r2SCAN meta-GGA run on BaRh2P4 in I4/mmm finished: ε2^inter(3 eV) = 8.9, ε2^inter(5 eV) = 7.5
r2SCAN meta-GGA run on Pt2Zn in C2/m finished: mean Bader effective charge QB of Pt = -0.37 e, mean Bader effective charge QB of Zn = 0.73 e